{"compound": "MoN", "space_group": "No. 194", "system": "(10-10) surface plane, 4.9-Å-thick slab", "method": "r2SCAN+D3(BJ)-ATM", "workfunction [eV]": 4.5, "expt.": "MoN (phase not stated): work function = 5.33 eV (capacitor top electrode material)"}
{"compound": "HfZrC2", "space_group": "P4/mmm", "system": "(110) surface, 9.4 Å film", "method": "PW91", "workfunction [eV]": 3.7}
{"compound": "PbSiCSn", "space_group": "Pmm2", "system": "sheet, 2 layers", "method": "rev-vdW-DF2", "remark": "doubtful", "workfunction [eV]": 4.5}
{"compound": "MgZr3", "system": "(111) film, about 10 Å thick, with Sc for the outermost Mg", "method": "PBEsol", "workfunction [eV]": 4.1}